DFT results

Within PBEsol, the (100) surface of orthorhombic PtSi (Pnma) (11.2 Å film) is found to have a DOS near EF (about ±0.2 eV) of 0.281 states/eV per atom.
Pb4SnTe2S3 (C2/m, monoclinic) was studied in PBEsol (remark: doubtful: the gap is so narrow that the bands may be inverted), where its mh* (harmonic average over directions) equals 0.094 m₀.